[DFT-HSE06] As4SiS8 (space group F-43m), at 1 GPa: theoretical E_g = 1.6 eV
[OFR2] Zr₂Mo (space group Fmmm, no. 69): theoretical E_g = 0.0 eV